Simulation summary

Mg5PdAg6 [Immm]
functional: r²SCAN
plasma energy: 6.69 eV
r.m.s. Fermi speed: 10.3 ×10⁵ m/s
ρ0 × λ: 12.0 ×10⁻¹⁶ Ω m²
lowest free-carrier plasma energy: 6.26 eV
maximum Drude plasma frequency: 7.39 eV
ρλ product along the best axis: 10.1 ×10⁻¹⁶ Ω m²